First-principles data

| crystal | space group | case | method | remark | result |
|---|---|---|---|---|---|
| H interstitial near the amorphous SiO2/amorphous InGaZnO4 interface | - | on the a-InGaZnO4 side, 4.0 Å from interface 2, bonds: 1 O at charge +1, 1 Ga at charge -1, Fermi level at the valence band maximum of a-InGaZnO4, chemical potential from H2 molecules | HISS | one site in one model; its depth differs with its charge; not checked against measurements | defect formation energy in charge state +1 -3.88 eV |
| polar orthorhombic (Pca21) ZrO2 with Ti on 6.25% of the cation sites | - | film orientation (001), biaxial strain 0%, alloy model: one Zr30Ti2O64 SQS, domain state: single, tensor axes: 1 = long axis, 3 = P direction from the fluorite reference | PBEsol | not checked against measurements | elastic stiffness coefficient c11 (Voigt notation) 313 GPa; elastic stiffness coefficient c22 (Voigt notation) 358 GPa; elastic stiffness coefficient c33 (Voigt notation) 352 GPa; elastic stiffness coefficient c23 (Voigt notation) 111 GPa; elastic stiffness coefficient c13 (Voigt notation) 84 GPa; elastic stiffness coefficient c12 (Voigt notation) 115 GPa |
| InGaZnO4 | #10 | missing oxygen atom neighboring zinc on the gallium site, ordered cations, at the O site with nearest neighbours 2 Ga + 2 Zn (d_avg = 1.99 Å), spin moment 1 μB in the 0 charge state and 0 μB in the -1 charge state | HISS | one charge is never the lowest (negative U) | mass-weighted lattice relaxation ΔQ between the 0 and -1 charge states 4.81 amu^½ Å; maximum atomic displacement between charge states 0 and -1 0.31 Å |
| ordered Sc0.125Al0.875N | #8 | molybdenum substitutional on aluminum, chemically ordered alloy, host site 2a with 4-fold N coordination, d_avg = 1.91 Å, in the growth limit that most favors the defect, μ_Mo = -0.07 eV and μ_Al = -2.23 eV vs. the elements | r2SCAN with HSE06 band edges | the host itself is unstable; the chemical potentials are unsure; an unsure finite-size correction; not checked against measurements | formation energy in the +3 charge state with the Fermi level at the valence band maximum -4.23 eV |